Calculated properties

Al$_2$TeSe, neutral Se$_{Te}$ in a sheet, 36-atom host supercell, chemical potentials taken from the elemental phases by DFT (LDA) (remark: doubtful: it includes the strain energy of another functional's geometry) => energy of formation -0.79 eV
W (Im-3m), (111) surface, 6.4 Å film by DFT-PBEsol => work function 4.17 eV [observed: work function 4.6 eV ((111) face, clean substrate before CO adsorption)]
Ta2N (P-3m1), (10-10) surface, 10.8 Å film by DFT (r2SCAN) => DOS within ~0.2 eV of E$_F$ 0.563 states/eV per atom
(101) tetragonal InTe surface (#140), 8.1 Å thick film by DFT-PBEsol => surface energy γ 0.42 J/m²
tetragonal LiFeP (#129), neutral V$_{Fe}$, 24-atom supercell by vdW-DF-C09 => DOS within ~0.4 eV of E$_F$ 0.506 states/eV per atom
(100) Th2S3-type Ti$_2$O$_3$ surface, 7.8 Å thick film by MACE-MPA-0+D3(BJ) (machine-learned potential) => surface energy γ 1.16 J/m²
(001) rock salt YN surface, 4.9 Å thick film by HSE06@PBE => E$_{vac}$ − E$_{VBM}$ 3.66 eV
monoclinic In$_2$Ga$_2$MgCdO$_8$ (#8) by DFT-PBEsol => density 6.130 g/cc, average nearest-neighbor distance 2.010 Å, lattice parameter a 17.60 Å, unit cell dimension b 3.359 Å, length of lattice vector c 5.844 Å, angle β between the conventional lattice vectors a and c 96.43 deg
orthorhombic GeSi$_9$ (#44), neutral V$_{Si}$ (site 5 of 5), 30-atom supercell by DFT-PBEsol => average nearest-neighbor outward relaxation at the defect site -0.323 Å, maximum atomic displacement in the host lattice 0.386 Å
orthorhombic ZrTiNbN$_3$ (#44), neutral Zr$_{Nb}$, 30-atom supercell by DFT-PBEsol => DOS within ~0.4 eV of E$_F$ 0.391 states/eV per atom
rhombohedral In$_3$AlS$_6$ (#146), Sn$_{In}$ (site 1 of 3), 1/9 substitution by DFT (r2SCAN) => lattice parameter a 6.479 Å, length of lattice vector c 17.43 Å, average distance from the dopant site to its 6 nearest neighbors 2.697 Å, ΔV/V (per-atom volumes) 0.948 %
(100) orthorhombic WRuO$_4$ surface (#65), 13.5 Å thick film by DFT-PBE => work function 5.59 eV
TiSSe (P3m1), sheet, 2 layers by PBE+D3(BJ) => cleavage energy 0.56 J/m²
trigonal InGaS$_2$ (#164), two-dimensional crystal, 3-layer slab by HSEsol => calculated bandgap energy 2.17 eV
trigonal Sb$_3$In$_2$ (#164) by AM05 => DOS within ~0.2 eV of E$_F$ 0.463 states/eV per atom
(100) tetragonal Al$_5$As$_4$Sb surface (#119), 4.1 Å thick film by DFT-PBEsol => average nearest-neighbor distance 2.425 Å, distance between the top and bottom atomic planes of the slab 3.256 Å, shortest nearest-neighbor distance 2.394 Å